First-principles data

H2O2 adsorbate on Ir(111) predosed with 1.9 hfac per square nanometre, 1.61 nm² cell, hfac: hexafluoroacetylacetonate
functional: rev-vdW-DF2
remark: an adsorbed state may be short-lived
net atoms-in-molecules (AIM) charge of the adsorbate: 0.14 e
work function change upon adsorption, ΔΦ: -0.09 eV
harmonic ν_max of the adsorbate: 3142 cm⁻¹